| formula | space group | case | functional | specific surface energy [J m⁻²] |
|---|---|---|---|---|
| rock salt cerium phosphide | - | (100) surface plane | r2SCAN+rVV10 | 0.90 |
| Nd₃ZnO | Cmcm | (001) surface plane | r2SCAN+rVV10 | 1.30 |
| Ti₃MoIr₂ | P3̄m1 | (022̄1) surface plane | DFT (r2SCAN) | 3.00 |
| KAg2Te2 | P21/m | (001) surface | r2SCAN+rVV10 | 0.47 |